Cohesive energy: calculated and measured

monoclinic Ga2O3
- calculated, PBE: 4.75 eV/atom
- calculated, r²SCAN: 4.93 eV/atom
- calculated, RPA, on the r²SCAN structure: 4.71 eV/atom
- expt.: 4.94 eV per atom (heats of formation)

MnBr2 (P-3m1)
- calculated, r²SCAN: 3.2 eV/atom
- calculated, r²SCAN+rVV10: 3.36 eV/atom
- calculated, RPA, on the r²SCAN+U+rVV10 structure: 2.91 eV/atom
- expt.: 3.09 eV per atom (heats of formation)
- expt.: 209.4 kcal/mol, or 3.027 eV per atom (experimental atomization energy per formula unit)

NaCl-type CsH
- calculated, PBE: 1.65 eV/atom
- calculated, r²SCAN+rVV10: 1.85 eV/atom
- calculated, r²SCAN: 1.77 eV/atom
- expt.: 82 kcal/mol, or 1.78 eV per atom (atomization energy per formula unit)

tetragonal FeTe (P4/nmm)
- calculated, r²SCAN+rVV10: 3.82 eV/atom
- calculated, r²SCAN: 3.6 eV/atom
- expt.: 650 kJ/mol, or 3.37 eV per atom (heats of formation)

AlB2-type VB2 (P6/mmm)
- calculated, PBE: 6.71 eV/atom
- calculated, r²SCAN: 6.46 eV/atom
- calculated, r²SCAN+rVV10: 6.63 eV/atom
- expt.: 438.2 kcal/mol, or 6.334 eV per atom (derived from the formation enthalpy)
- expt.: 6.43 eV per atom (hexagonal, atomization energy from thermochemical data at 298 K)

wurtzite BeO (P63mc)
- calculated, the RPA on formation and cohesion (on PBEsol's orbitals): 5.82 eV/atom
- calculated, r²SCAN: 6.3 eV/atom
- calculated, PBE: 6.16 eV/atom
- expt.: 6.12 eV per atom (heats of formation)

ThP (Fm-3m)
- calculated, PBE: 6.46 eV/atom
- calculated, r²SCAN: 6.4 eV/atom
- calculated, r²SCAN+rVV10: 6.69 eV/atom
- expt.: 1270 kJ/mol, or 6.581 eV per atom (heats of formation)

ZnBr2 (I41/acd)
- calculated, r²SCAN+rVV10: 2.56 eV/atom
- calculated, r²SCAN: 2.41 eV/atom
- expt.: 162.6 kcal/mol, or 2.35 eV per atom
- expt.: 159.6 kcal/mol, or 2.307 eV per atom (298 K)
- expt.: 2.36 eV per atom (heats of formation)

α-S
- calculated, r²SCAN+rVV10: 3.08 eV/atom
- expt.: 277 kJ/mol, or 2.87 eV per atom (sublimation energy)
- expt.: 279 kJ/mol, or 2.89 eV per atom (enthalpy of atomization)
- expt.: 2.85 eV per atom (experimental)

AuI (P42/ncm)
- calculated, AFQMC, on the r²SCAN+rVV10 structure: 2.53 eV/atom
- calculated, diffusion Monte Carlo, on the r²SCAN+rVV10 structure: 2.3 eV/atom
- calculated, r²SCAN: 2.43 eV/atom
- expt.: 501 kJ/mol, or 2.6 eV per atom (heats of formation)
- expt.: 117.4 kcal/mol, or 2.545 eV per atom (298 K)

orthorhombic SiS2 (Ibam)
- calculated, AFQMC: 4.369 eV/atom
- calculated, diffusion Monte Carlo, on the r²SCAN+rVV10 structure: 4.34 eV/atom
- calculated, r²SCAN: 4.28 eV/atom
- expt.: 4.21 eV per atom (heats of formation)

2H-SnS2
- calculated, AFQMC, on the r²SCAN+rVV10 structure: 3.65 eV/atom
- calculated, the RPA on formation and cohesion (on PBEsol's orbitals): 3.33 eV/atom
- calculated, r²SCAN: 3.55 eV/atom
- expt.: 3.49 eV per atom (heats of formation)

Cs2O (R-3m)
- calculated, PBE: 2.5 eV/atom
- expt.: 179.6 kcal/mol, or 2.596 eV per atom (experimental atomization energy per formula unit)
- expt.: 2.5 eV per atom

rutile (TiO2)
- calculated, r²SCAN: 6.77 eV/atom
- calculated, r²SCAN+rVV10: 6.91 eV/atom
- calculated, PBE: 6.86 eV/atom
- expt.: 6.63 eV per atom (rutile)

MgO (Fm-3m)
- calculated, r²SCAN: 5.25 eV/atom
- calculated, PBE: 4.99 eV/atom
- calculated, diffusion Monte Carlo, on the r²SCAN structure: 5.14 eV/atom
- expt.: 1000 kJ/mol, or 5.182 eV per atom (enthalpy of atomization)
- expt.: 5.225 eV per atom

rock-salt BaTe (Fm-3m)
- calculated, the RPA on formation and cohesion (on r²SCAN's orbitals): 4.1 eV/atom
- calculated, PBE: 3.97 eV/atom
- calculated, r²SCAN: 4.27 eV/atom
- expt.: 707 kJ/mol, or 3.66 eV per atom (heats of formation)